Simulation summary

With r²SCAN, we obtain for a (101) slab of TcAs4 in C2/c a surface formation energy of 0.8 J m-2.
Calculations on FeCrO3 in R-3 with r2SCAN+U yield a site magnetic moment (max.) of 4.00 Bohr magnetons, a magnetisation μ0M of 0.66 T and a min(E_non-FM) − EFM of -163 meV per magnetic atom.
With r²SCAN, we obtain for a (311) slab of GaGe14Bi in F-43m a surface formation energy of 0.9 J m-2.
Calculations on spinel CuV2S4 (double counting: fixed, kelvin: 600) with r2SCAN+DMFT at 600 K with a fixed double counting yield a magnetic-ion PDOS normalized to the total DOS at the poorer DMFT gap edge (0 when the gap is absent or determined by a wide band) of 0.00 %.
Calculations on Ga2O3 (gallia) in Im-3m with DD-RSH-CAM with spin-orbit coupling yield a calculated difference between the lowest direct and fundamental band gaps (E_dir − Eg) in DD-RSH-CAM of 0.00 eV.
Calculations on CuAuGe in P6_3/mmc with r²SCAN yield a net magnetic moment μ of 0.0 μ_B/atom.
Calculations on Ag2OF in P2_1/c with r²SCAN yield a D_calc of 7.42 g/cc, a decomposition energy ΔEd (compound minus competing phases) of 16 meV atom⁻¹ and a cohesion energy of 3.01 eV/atom.
With r²SCAN, we obtain for CaAgCuCl4 in Cm a D_calc of 3.52 g/cc, a decomposition energy ΔEd (compound minus competing phases) of 79 meV atom⁻¹ and a cohesion energy of 3.46 eV/atom.
With r²SCAN, we obtain for Sr3Y2Sb4 in C2/c (spin-restricted) an atomic volume of 33 Å³/atom.
Calculations on Sn3(PO4)P in P3 with r2SCAN+rVV10 yield a D_calc of 4.32 g/cc, a decomposition energy ΔEd (compound minus competing phases) of 234 meV atom⁻¹ and a cohesion energy of 4.46 eV/atom.
Calculations on Ni4Pd5Cu in P4/mmm with LDA (remark: the magnetic order is undecided) yield a site magnetic moment (max.) of 0.75 Bohr magnetons, a magnetisation μ0M of 0.34 T, a magnitude of the spin polarisation of the Fermi-level density of states of 57 % and a min(E_non-FM) − EFM of 1 meV per magnetic atom.
With r2SCAN+DMFT at 600 K with a fixed double counting, we obtain for ThFe2Ge2 in I4/mmm (double counting: fixed, bands: r2scan, kelvin: 600) a magnetic-ion PDOS normalized to the total DOS at the poorer DMFT gap edge (0 when the gap is absent or determined by a wide band) of 0.00 %.